DFT results

At the r²SCAN+rVV10 level, C6H8BKN4 [Cmc21] (remark: without LO-TO splitting) shows a highest phonon wavenumber at q = 0 (without LO–TO splitting) of 3243 1/cm. According to r²SCAN+U, NiO$_{8}$S$_{2}$Sr [R$\bar{3}$, No. 148] (remark: without LO-TO splitting) has a highest phonon wavenumber at q = 0 (without LO–TO splitting) of 1170 1/cm. At the r²SCAN+rVV10 level, Ba$_{2}$S$_{7}$Si$_{2}$Zn [C2/c, No. 15] (remark: without LO-TO splitting) shows a highest phonon wavenumber at q = 0 (without LO–TO splitting) of 598 1/cm. At the DFT (r2SCAN) level, AlIn$_{2}$N$_{3}$ [Cmc2$_{1}$, No. 36] (remark: without LO-TO splitting) shows a highest phonon wavenumber at q = 0 (without LO–TO splitting) of 696 1/cm.